formula, space group, theory, mixing energy relative to Sn3Ge8Si3 and Pb3Ge8Si3 in the Cm structure [meV/atom]
Sn2PbGe8Si3, Cm, DFT-PBE, 0.452